HSE06 ΔSCF on r2SCAN+rVV10 geometries gives a C atom (bonded to H and 2 C) of intact adsorbed acetylacetone (enol) on surface of dried amorphous SiO2, with exposed Si atoms under strain and 1.4 free OH per square nanometre (at a coverage of 0.69/nm²) (remark: its lab check passed, but had no case like this; one small patch, and a learned potential made the glass; the surface is metastable, as it has a lower form; at best metastable, as a reacted form is lower) a core-level C 1s binding energy (from the vacuum level of the adsorbate-free surface, calibrated to one measured line) of 291.14 eV.